Calculated properties

Formula; Symmetry; Theory; Remark; Single-crystal elastic constant C11 [GPa]; Single-crystal elastic constant C12 [GPa]; Single-crystal elastic constant C13 [GPa]; Single-crystal elastic constant C33 [GPa]; Single-crystal elastic constant C44 [GPa]
BaF4Mg; R-3m; SevenNet-0 (machine-learned potential); doubtful: the cell is unstable against strain in DFT; 34.14; 96.46; 58.08; 115.3; 34.79